Calculated properties

formula  theory  remark  result
Ta(110) on TiO2-ended SrTiO3(001) (cubic perovskite structure)  r²SCAN+rVV10  -  spacing 1.14 Å
Fm-3m NbN (100)/Fm-3m NaF (100) junction  r²SCAN+rVV10  this method failed a lab check: work of separation  work of separation 1.38 J/m²